compound & symmetry & case & theory & remark & result & experiment \\
\hline
CuBiSCl$_2$ & No. 63 & gap: HSE06, wavelength: 1550, thickness: 500 & an independent-particle absorption spectrum with spin-orbit coupling (PBE, with HSE06's shift) & - & calculated height of the onset of absorption above the band gap with spin-orbit coupling 0.12 eV; spread of the onset of absorption between polarisations with spin-orbit coupling 0.11 eV; absorption coefficient at 1550 nm with spin-orbit coupling 0.00 per μm; limiting solar efficiency of a film 500 nm thick with spin-orbit coupling 29.0 %; refractive index at 1550 nm with spin-orbit coupling 3.07; birefringence at 1550 nm with spin-orbit coupling 0.336 & - \\
V$_2$PO$_4$F & No. 9 & - & DFT (r2SCAN) & - & magnetic moment 0.00 μB per atom & - \\
YOs3B2 & P6/mmm & - & DFT (r2SCAN) & - & formation energy -0.37 eV per atom & - \\
Bi$_2$MgLi$_4$ & No. 24 & - & DFT (PBE) & - & volume 22.5 Å³ per atom & - \\
orthorhombic MnBiO$_3$ & - & - & DFT (r2SCAN) & the magnetic order is undecided & magnetic moment 0.80 μB per atom & MnBiO3 (phase not stated): saturation moment per atom = 0.72 μB (polycrystal, bulk) \\
Pd$_2$K$_3$CsH$_4$ & No. 123 & - & DFT (r2SCAN) & - & density 3.44 g/cm³; energy above competing phases 19 meV/atom; cohesive energy 2.37 eV/atom & - \\
SnBaS$_3$ & No. 20 & - & r2SCAN+rVV10 & - & calculated least direct gap 2.18 eV & - \\
Pm$_2$AsS & No. 141 & - & r2SCAN+rVV10 & 4f levels left out & mean binding energy of F in the voids 4.62 eV per atom; swelling on filling with F 8.4 %; energy above rivals once filled with F 165 meV per atom; mean binding energy of the F that fills it 4.62 eV; size of the change of volume for each F atom added 8.3 Å³ & - \\
Be$_2$Zr & No. 191 & - & DFT (PBE) & - & magnetic moment 0.00 μB per atom & - \\
MnAg$_2$O$_2$ & No. 166 & transition: Néel & PBE disordered spins, mean field & - & mean-field Néel temperature from disordered spins 556 K & - \\
Ba$_3$Fe$_7$O$_{15}$B & No. 146 & - & DFT (r2SCAN) & - & volume 13.8 Å³ per atom & - \\
AlVFe$_2$ & No. 139 & non-spin-polarized & DFT (r2SCAN) & - & density 6.94 g/cm³; cohesive energy 4.60 eV/atom; states at Fermi level 0.04 per eV per atom & - \\
VCr$_4$MnS$_8$ & No. 12 & - & DFT (r2SCAN) & - & formation energy -1.11 eV per atom & - \\
VFeCuO$_5$ & No. 15 & - & a study of an altermagnet's splitting in HSE06 (with r2SCAN+rVV10's k-mesh correction) & - & mean altermagnetic splitting in HSE06 0.056 eV & - \\
U$_4$LuO$_4$S$_5$ & No. 139 & - & DFT (r2SCAN) & - & calculated band gap 0.00 eV & - \\
V$_4$C$_2$N & No. 91 & - & DFT (r2SCAN) & - & magnetic moment 0.00 μB per atom & - \\